- tetragonal TiAl3(101) on top of trigonal CaMg2N2(0001): r²SCAN+rVV10 (remark: this method failed a lab check: work of separation) separation work 1.35 J/m^2
- Ce(001) deposited on YF3(001) (β-YF3 type): r²SCAN+rVV10 (remark: this method failed a lab check: a work of adhesion's change between two substrates) ideal work of separation (W_sep) 1.05 J/m^2, interfacial work of adhesion (bounded above by 2γ of the metal) 1.05 J/m^2, equilibrium contact angle 106 °
- trigonal Sb2Te(0001) on top of cubic La2Zr2O7(110): r²SCAN+rVV10 minimum interfacial distance 3.17 Å, interface dipole potential 0.16 eV
- vertical InSe/GeH heterostructure of monolayers: r²SCAN+rVV10 interlayer binding energy 7.89 meV/Å², interlayer distance 2.687 Å, interface dipole energy 0.004 eV